First-principles data

The reaction O-H* + Hf(NMe2)4 → O-Hf(NMe2)3* + HNMe2 (Hf(NMe2)4 = tetrakis(dimethylamido)hafnium) at a full inhibitor layer of bis(dimethylamino)dimethylsilane (bound by SiMe2(NMe2)2 + H* → SiC4H12N* + C2H7N; 1.7 per nm²) on amorphous HfO2 with 6.7 OH per 100 Å² of surface (1.19 nm² of surface per supercell) was studied in ωB97M-V//r²SCAN+rVV10 (remark: not checked against measurements; includes a rearrangement of the surface; one patch of a glass that a learned potential made; the top may be a constrained point on the way into the layer), where its ΔETS (vs. separated reactants) equals -0.18 eV and its shift of the transition-state energy by the inhibitor, inhibited less uninhibited surface, each at its best site equals 1.94 eV.
Within r²SCAN-D4//ωB97X-D3(BJ), an intermediate in the gas-phase ligand-exchange reaction TaCl5 + BH3 → TaHCl4 + BH2Cl (spin multiplicity 1, containing both the breaking and the forming bonds) (remark: not checked against measurements) is found to have an enthalpy at 298 K with respect to the infinitely separated reactants of -78.5 kJ/mol.
Within r²SCAN ΔSCF on r²SCAN+rVV10 geometries, a Ga atom (in Cl2Ga; bonded to 2 Cl, and to 2 Si of the surface) of reacted GaCl3 (split into Cl2Ga (on Ni and Si) and Cl (on Si)) on bare Pnma-NiSi(010) (shortest cell edge along b) (areal coverage of 0.89 per square nanometer) (remark: its lab check passed, but had no case like this; the thin slab distorts; the surface is metastable, as it has a lower form; its calibration, in a metal, may not carry over; other products may be lower) is found to have a Ga 2p3/2 BE (vs. EF, one-point calibration to experiment) of 1116.45 eV.
Within r²SCAN+rVV10, hydroxylated monoclinic ZrO2 (-111) slab, 4.5 bridging OH per nm², 4.5 OH per nm² replaced by Cl (periodic surface cell, 1.33 nm² in area) is found to have a valence band maximum of the slab's upper half relative to vacuum of -7.60 eV and a LUMO level of the upper half of the slab relative to vacuum of -3.71 eV.
Within PBE0-D3(BJ), the gas-phase reaction Ge(NMe2)4 + H2S → Ge(NMe2)3(SH) + HNMe2 (remark: not checked against measurements; the barrier from the reactants' complex may be much higher) is found to have a Δ‡H (one step, 298 K, from separated reactants) of 49.9 kJ/mol and an entropy of activation at 298 K and 1 bar (elementary step, from separated reactants) of -167 J/(mol K).
Within ωB97M-V//ωB97X-D3(BJ), the gas-phase dissociative electron attachment e⁻ + Nb(OEt)2 → Nb(OEt) + OEt⁻ (remark: not checked against measurements) is found to have a thermochemical threshold at 0 K of 3.54 eV.
Within r2SCAN meta-GGA, an O atom (bonded to 2 Ga and 1 Zn; 3.71 Å from the defect) at an O vacancy holding two H (charge +2; as one H on metal and a hydroxyl; the missing O was bonded to 1 Ga and 3 Zn; nearest metals Ga at 1.7 Å, Zn at 2.0 Å, Zn at 2.1 Å, Zn at 2.4 Å and Ga at 3.3 Å) in a-InGaZnO (In:Ga:Zn = 1:3:6) (remark: not checked against measurements; a learned potential made the glass; includes a lasting rearrangement of the glass; without the cell's charged background, about 0.2 eV higher per unit of positive charge; with the core hole its sign may differ) is found to have an initial-state O 1s core-level shift (CLS) from the mean O binding energy in the defect-free film of 0.34 eV and an O 1s BE shift (initial state only, same atom, defective minus pristine) of 0.18 eV.
HfO2:Zr (50 cat%) in the monoclinic P21/c phase (fully relaxed Hf16Zr16O64 supercell, one special quasi-random structure) was studied in DFT (PBEsol), where its one third of the trace of the static dielectric tensor at fixed strain equals 19.4, its smallest principal component of the clamped static dielectric tensor equals 15.9, its ε2^S (static, ε1^S ≤ ε2^S ≤ ε3^S, principal values) equals 20.1 and its highest principal static relative permittivity at constant strain equals 22.2.
Within DFT (PBEsol), the B step edge (close-packed, triangular microfacet) on the (111) face of Ir (space group Fm-3m) (vicinal (775), 14.9 Å terraces, step height 1 ML, no reconstruction, Ir site with CN = 7 for r_cut = 3.25 Å) is found to have a displacement Δz from the ideal bulk site along the outward normal of the vicinal surface of -0.12 Å, a mean bond strain with respect to the bulk crystal of -2.3 % and a centre of gravity of the occupied d states referenced to the Fermi energy of -2.91 eV.
Within r²SCAN-D4//ωB97X-D3(BJ), the gas-phase dissociative electron attachment e⁻ + InMe2(SiCl3) → InMe(SiCl3) + CH3⁻ (remark: not checked against measurements) is found to have a thermochemical threshold at 0 K of 2.52 eV.
the gas-phase protolysis Ir(acac)(CO)2 + N2H4 → Ir(NH2NH)(CO)2 + Hacac (Hacac: acetylacetone (enol), acac: acetylacetonate) was studied in PW6B95-D3(BJ)//ωB97X-D3(BJ) (remark: the same calculation in ωB97M-V missed its lab check on activation energies), where its activation enthalpy at 298 K relative to the separated reactants on the singlet surface equals 87.2 kJ/mol.
Within LAK on r²SCAN geometries, an O atom (bonded to 1 In and 2 Zn; 3.17 Å from the defect) at interstitial H (charge +1; as a hydroxyl; nearest metals Zn at 2.4 Å, In at 2.6 Å, Zn at 2.6 Å, Zn at 2.8 Å and In at 2.9 Å) in amorphous InGaZnO4 of low density (5.24 g/cm³) (remark: such values missed their lab check; a learned potential made the glass) is found to have an oxygen-17 quadrupolar coupling C_Q of 4.81 MHz.